First-principles data

| Crystal | System | Theory | Remark | Result |
|---|---|---|---|---|
| clean InP(110) slab | band of the symmetric N-C stretch of CH3 bonded to N (one mode per cell) at the reacting site after the step SiMe3(NMe2) → SiMe3* + NMe2*, in-plane cell area of 1.5 nm² | r2SCAN+rVV10 | the product may have lower forms | mean length of the stretching bonds 1.445 Å; Cartesian force constant between the bond's two atoms (along the bond) 20.9 eV/Å² |
| α-cristobalite SiO2(101) with 4.9 single silanols per nm² | band of the antisymmetric C-H stretch of CH3 bonded to O (6 modes per cell) at the reacting site after the step Hf-O-H* + Ti(OMe)4 → Hf-O-Ti(OMe)3* + MeOH (earlier: HfCl4 binds at O-H and loses Cl as HCl, then H2O replaces the grafted group's Cl with OH, releasing HCl (three times)), 1.6 nm² cell | rev-vdW-DF2 | the product may have lower forms | mean length of the stretching bonds 1.103 Å |
| OH-terminated monoclinic HfO$_{2}$(001) (7.6 bridging OH nm⁻²) | band of the O-H stretch of weakly hydrogen-bonded OH bonded to two Hf (one mode per cell) at the reacting site before the step O-H* + O-MoO2Cl* → (O)2MoO2* + HCl (earlier: MoO2Cl2 binds at O-H and loses Cl as HCl), in-plane cell area of 1.1 nm² | r2SCAN+rVV10 | - | mean length of the stretching bonds 0.965 Å; Cartesian force constant between the bond's two atoms (along the bond) 47.5 eV/Å²; hydrogen-bond length from H to Cl 2.48 Å |
| amorphous InGaZnO4 with 6.9 OH per nm² | band of the O-H stretch of weakly hydrogen-bonded OH bonded to two Zn (one mode per cell) at the reacting site after the step O-H* + O-MoO2Cl* → (O)2MoO2* + HCl (earlier: MoO2Cl2 binds at O-H and loses Cl as HCl), 1.2 nm² cell | r2SCAN+rVV10 | one small patch, and a learned potential made the glass; the product may have lower forms | mean length of the stretching bonds 0.963 Å; Cartesian force constant between the bond's two atoms (along the bond) 49.2 eV/Å²; hydrogen-bond length from H to O 2.50 Å |
| clean AlN(10-10) slab | band of the antisymmetric Al-N stretch of N bonded to three Al and Si (mixed with the Si-C stretch of CH3 bonded to Al and Si; the lower in wavenumber of 2 such; one mode per cell) at the reacting site after the step SiMe3(NMe2) → SiMe3* + NMe2*, in-plane cell area of 0.9 nm² | rev-vdW-DF2 | the product may have lower forms | mean length of the stretching bonds 1.957 Å |
| bare α-Al2O3(0001) | band of the Al-O stretch of O bonded to three Al and Hf (mixed with the antisymmetric Al-O stretch of O bonded to three Al and Hf; Hf-O stretch of O bonded to three Al and Hf; one mode per cell) at the reacting site after the step HfCl4 → HfCl3* + Cl*, 1.4 nm² cell | rev-vdW-DF2 | other bonds also changed, which the equation doesn't show; the product may have lower forms | mean length of the stretching bonds 1.862 Å |
| β-Si3N4(0001) with 6.0 NH2 and 6.0 NH per nm² | band of the O-C stretch of CH3 bonded to O (2 modes per cell) at the reacting site after the step N-H* + SiPh(OMe)3 → N-SiPh(OMe)2* + MeOH, 1.5 nm² cell | r2SCAN+rVV10 | the product may have lower forms | mean length of the stretching bonds 1.424 Å; Cartesian force constant between the bond's two atoms (along the bond) 20.8 eV/Å²; share of the named motion in the band 75 % |
| uncovered (111) face of rhodium | band of the symmetric Hf-Cl stretch of Cl bonded to Hf and Rh (one mode per cell) at the reacting site after the step HfCl4 → HfCl3* + Cl*, in-plane cell area of 1.0 nm² | rev-vdW-DF2 | the product may have lower forms | mean length of the stretching bonds 2.410 Å |
| uncovered (0001) face of ruthenium | band of the antisymmetric W-F stretch of F bonded to W (one mode per cell) at the reacting site before the step WF4* → WF3* + F* (earlier: WF6 dissociates at its bond to F, then the fragment gives F to the face), in-plane cell area of 1.0 nm² | PBEsol | - | mean length of the stretching bonds 1.846 Å |
| bare W(110) | band of the antisymmetric W-C stretch of C bonded to O and three W (mixed with the skeletal bend at C bonded to O and three W; the lower in wavenumber of 2 such; one mode per cell) at the reacting site after the step Mo(CO)6 → Mo(CO)5* + CO*, 1.1 nm² cell | rev-vdW-DF2 | the product may have lower forms | mean length of the stretching bonds 2.348 Å |
| Mo(110), with half a layer of O in threefold hollows (2×1) | band of the symmetric Mo-N stretch of N bonded to two C and two Mo (mixed with the torsion of CH3 bonded to N; motion of the slab's own bonds; one mode per cell) at the reacting site after the step SiMe3(NMe2) → SiMe3* + NMe2*, 1.1 nm² cell | rev-vdW-DF2 | the product may have lower forms | mean length of the stretching bonds 2.178 Å |
| Ge(100)-(2×1), with one OH and one H on each dimer, and every OH on the same side of the row | band of the Ge-O stretch of OH bonded to Ge (2 modes per cell) at the reacting site after the step O-H* + Hf(NEtMe)4 → O-Hf(NEtMe)3* + HNEtMe, 1.3 nm² cell | PBEsol | the product may have lower forms | mean length of the stretching bonds 1.810 Å |
| Si0.5Ge0.5(100), with OH on each dimer's Si and H on its Ge, on alternate sides of the row | band of the Ge-H stretch of GeH bonded to Ge and two Si (one mode per cell) at the reacting site after the step O-H* + MoO2Cl2 → O-MoO2Cl* + HCl, 1.2 nm² cell | r2SCAN+rVV10 | one random arrangement of the alloy; the product may have lower forms | mean length of the stretching bonds 1.536 Å; Cartesian force constant between the bond's two atoms (along the bond) 15.3 eV/Å² |
| bare Ir(111) | band of the symmetric C-H stretch of CH3 bonded to Al (one mode per cell) at the reacting site before the step Cl* + AlMe2* → AlMe2Cl (earlier: AlMe2Cl monomer dissociates at its bond to Cl), 1.0 nm² cell | r2SCAN+rVV10 | - | mean length of the stretching bonds 1.094 Å; Cartesian force constant between the bond's two atoms (along the bond) 30.1 eV/Å² |
| OH-terminated monoclinic ZrO$_{2}$(-111) (4.5 bridging OH nm⁻²) | band of the Zr-O stretch of O bonded to Hf and Zr (mixed with the antisymmetric Zr-O stretch of O bonded to Hf and three Zr; one mode per cell) at the reacting site before the step O-HfCl3* + H2O → O-HfCl2(OH)* + HCl (earlier: HfCl4 binds at O-H and loses Cl as HCl), in-plane cell area of 1.3 nm² | rev-vdW-DF2 | - | mean length of the stretching bonds 2.018 Å |
| fully OH-covered Si-face 4H-SiC(0001) surface (one OH on each surface Si) | band of the antisymmetric C-H stretch of CH3 bonded to N (the lower in wavenumber of 2 such; 7 modes per cell) at the reacting site after the step O-H* + Hf(NMe2)4 → O-Hf(NMe2)3* + HNMe2, in-plane cell area of 1.0 nm² | r2SCAN+rVV10 | an idealized termination; the product may have lower forms | mean length of the stretching bonds 1.102 Å; Cartesian force constant between the bond's two atoms (along the bond) 27.3 eV/Å² |
| otherwise clean Si(001)-(2×1) surface | band of the symmetric Si-H stretch of SiH2 bonded to two Ge (one mode per cell) at the reacting site before the step SiH2* → SiH* + H* (bridging neighbouring atoms of two dimers in one row (Ge and Ge)), in-plane cell area of 2.4 nm² | PBEsol | - | mean length of the stretching bonds 1.506 Å |